First-principles data

YGaO3 (space group C2/m); TPSS; electron effective mass 0.39 m0
orthorhombic HfTa₃O₈ (space group No. 47); optB88-vdW (remark: doubtful: it includes the strain energy of another functional's geometry); formation enthalpy -3.18 eV atom⁻¹